DFT results

rhombohedral Ni6Ta7 (space group R-3m, rhombohedral), (10-11) face, 4.2 Å slab | PBEsol+DMFT | maximum long-time d-shell magnetic moment in the paramagnetic phase 0.084 Bohr magnetons | largest instantaneous d-shell magnetic moment 1.053 Bohr magnetons | quasiparticle mass enhancement factor m*/m_b 1.150
HfTiPt3 (space group Cmcm) | PBEsol+DMFT | maximum long-time d-shell magnetic moment in the paramagnetic phase 0.110 Bohr magnetons | largest instantaneous d-shell magnetic moment 1.553 Bohr magnetons | quasiparticle mass enhancement factor m*/m_b 1.069
orthorhombic Al5NiRh6 (space group Cmmm, orthorhombic), (010) face, 12.6 Å slab | PBEsol+DMFT | maximum long-time d-shell magnetic moment in the paramagnetic phase 0.576 Bohr magnetons | largest instantaneous d-shell magnetic moment 1.137 Bohr magnetons | quasiparticle mass enhancement factor m*/m_b 1.553
orthorhombic NiIr3Si2 (space group Pmc21, orthorhombic), point defect Al_{Si} (next to 9 Ir and 1 Ni), 1 of 8 replaced | PBEsol+DMFT | maximum long-time d-shell magnetic moment in the paramagnetic phase 0.114 Bohr magnetons | largest instantaneous d-shell magnetic moment 1.007 Bohr magnetons